OH-terminated amorphous SiO2 (4.1 OH nm⁻²), reaction O-H* + SiH(NMe2)3 → O-SiH(NMe2)2* + HNMe2 (SiH(NMe2)3 = tris(dimethylamino)silane) at a full inhibitor layer of (dimethylamino)trimethylsilane (bound by SiMe3(NMe2) + H* → SiC3H9* + C2H7N; 2.8 per nm²), surface cell area 1.45 nm²
functional: r2SCAN+rVV10
remark: an unconfirmed saddle; one patch of a glass that a learned potential made; the slab has a lower form
q_Bader of the reacting O atom at the transition state: -1.59 e
q_Bader of the reacting H atom at the transition state: 0.50 e
q_Bader of the reacting Si atom at the transition state: 3.08 e
q_Bader of the reacting N atom at the transition state: -1.34 e